Within HSE12s, ScAu6Zn (Cm) (remark: doubtful: it includes the strain energy of another functional's geometry) is found to have a total-energy difference E − E(ordered P4/mmm) of 0.386 meV per atom. AgGa6Sn (Cmmm) (Cmmm order) was studied in DFT-PBEsol (remark: doubtful: the cells may differ in a second way, such as a distortion that only some of them made, so their differences needn't come from the stated change), where its total-energy difference E − E(ordered P4/mmm) equals 3.774 meV per atom.